| Formula | Space group | Functional | Density of states within about 0.4 eV of the Fermi energy [states/eV per atom] |
|---|---|---|---|
| AlB2-type vanadium diboride | P6/mmm | DFT (PBEsol) | 0.386 |